Task: estimate the r²SCAN+D3(BJ)+SOC result for Hf2IrAg intermetallic (space group P4/mmm, No. 123).
Answer: DOS near E_F (about ±0.2 eV) 0.649 states/eV per atom and ⟨v_F⟩ 3.874 10⁵ m/s

Task: estimate the HSEsol result for chalcopyrite CdGeP2 (space group I-42d).
Answer: computed band-gap energy 1.77 eV
When it is measured, the band gap is 1.8 eV.

Task: estimate the r²SCAN+D3(BJ) result for HfTeSe (space group C2/m, No. 12) (at 6 GPa).
Answer: volume 24.6 A^3/atom

Task: estimate the GGA-PBEsol result for ScTi3Ag4 intermetallic (space group I4mm, No. 107).
Answer: E_form -0.09 eV atom⁻¹

Task: estimate the HISS+SOC result for BaIrRhO6 (space group P312) (+1% uniaxial strain along [0001]).
Answer: E(ε) − E(0) 0.418 meV per atom and σ_uniaxial (tensile > 0) 0.925 GPa

Task: estimate the GGA-PBEsol result for RbCdPBr3Cl3 (space group P1, No. 1).
Answer: ρ 3.190 g/cm³, avg. NN distance r_NN 2.468 angstrom, a-axis length 6.883 angstrom, b 6.940 angstrom, lattice constant c 7.028 angstrom and mean distance d_avg of the 6 nearest atoms from the P site 2.571 angstrom

Q: What does WC give for CaMg2PAs (space group P3m1)?
A: The effective mass of electrons is 0.38 m₀.

Task: estimate the r²SCAN result for NaCuHgSiS4 (space group I-4, No. 82) (remark: without LO-TO splitting).
Answer: top zone-centre optical mode 504 1/cm

Task: estimate the SOGGA11 result for GaAlNP (space group P3m1, No. 156) (uniaxial strain ε = -0.75% along [11-20]).
Answer: volume 15.1 A^3/atom

Task: estimate the r²SCAN+rVV10 result for the strontium thallium oxide SrTl2O2 (space group R-3m, No. 166).
Answer: volume 20.6 A^3/atom

Q: What does PBEsol+SOC give for the strontium manganese antimonide SrMn2Sb2 (space group I4/mmm, No. 139) (at 0.5 GPa) (remark: doubtful: the gap is so narrow that the bands may be crossed or inverted)?
A: The computed minimum direct energy gap is 0.381 eV.

Q: What does OFR2 give for Mo2SiC (space group Imm2, No. 44)?
A: The DOS near E_F (about ±0.2 eV) is 0.550 states/eV per atom and the ⟨v_F⟩ is 3.860 10⁵ m/s.

Task: estimate the SevenNet-0 (machine-learned potential) result for TiWIrAl3 intermetallic (space group Amm2, No. 38).
Answer: E_form -0.62 eV atom⁻¹

Task: estimate the rVV10 result for Hf4C2SbTe (space group P-6m2, No. 187).
Answer: volume 18.0 A^3/atom

Task: estimate the HSE result for ordered CdS0.8Se0.2 (space group R3m, No. 160) (at 6 GPa) (remark: without LO-TO splitting).
Answer: top zone-centre optical mode 329 1/cm

Q: What does TPSSh give for GaAl4P5 (space group I-4)?
A: The computed band-gap energy is 2.21 eV.

Task: estimate the r²SCAN result for NaCuInGaTe4 (space group I-4, No. 82) (at the lattice parameters of AgCuInGaTe4).
Answer: lowest ω_opt(Γ) (< 0 if imaginary) 27.24 1/cm

Task: estimate the SCAN result for the hafnium zirconium molybdenum nitride Hf2Zr3MoN6 (space group P-62m, No. 189).
Answer: E_form -1.69 eV atom⁻¹

Q: What does PET-MAD-S 1.6 (machine-learned potential) give for Li3F2Cl (space group P-3m1, No. 164)?
A: The lowest ω_opt(Γ) (< 0 if imaginary) is 106.6 1/cm.

Task: estimate the MACE-MPA-0 (machine-learned potential) result for the lanthanum yttrium oxide La3YO8 (space group Cm, No. 8).
Answer: incompressibility 132 GPa

Q: What does r²SCAN+SOC give for Au2Al intermetallic (space group C2/m, No. 12)?
A: The volume is 16.9 A^3/atom.

Task: estimate the HSE result for L10 VIr ((100) plane strained biaxially by +1%).
Answer: lowest ω_opt(Γ) (< 0 if imaginary) 167.8 1/cm

Task: estimate the HSE06+D3(BJ) result for CuSeO3 (space group P-1) (at 8 GPa) (remark: not the ground state).
Answer: computed band-gap energy 2.93 eV
Measurements on CuSeO3 (phase not stated) at ambient pressure find a band gap of 3.9 eV.

Task: estimate the GGA-PBEsol result for the potassium strontium zirconium oxide KSrZr2O6 (space group P4/mmm, No. 123).
Answer: lowest ω_opt(Γ) (< 0 if imaginary) -50.70 1/cm

Task: estimate the r²SCAN+rVV10 result for ordered Ge0.625Si0.375 (space group Cm, No. 8).
Answer: computed band-gap energy 0.69 eV

Q: What does HSE12s give for ScRhCoCd intermetallic (space group Imm2, No. 44) (remark: doubtful)?
A: The volume is 16.7 A^3/atom.

Task: estimate the r²SCAN result for α-diplatinum silicide (uniaxial strain ε = -2% along [001]) (remark: without LO-TO splitting).
Answer: top zone-centre optical mode 337 1/cm

Q: What does GGA-PBEsol give for BaZn2PtAu intermetallic (space group I4mm, No. 107) (remark: without LO-TO splitting)?
A: The top zone-centre optical mode is 169 1/cm.

Q: What does r²SCAN give for KLiCdTe2 (space group P3m1)?
A: The E_form is -1.02 eV atom⁻¹.

Task: estimate the HSE result for FeRh2In (space group P4/mmm) (at 6 GPa).
Answer: DOS near E_F (about ±0.2 eV) 0.168 states/eV per atom, spin polarisation in the vicinity of the Fermi level 47.35 % and largest atomic spin magnetic moment 3.732 Bohr magnetons

Q: What does HSE give for the sodium magnesium arsenide NaMgAs (space group R-3m, No. 166)?
A: The computed band-gap energy is 1.81 eV.

Q: What does r²SCAN give for ordered Ta0.75Nb0.25NO (space group P1, No. 1)?
A: The static dielectric constant is 26.3.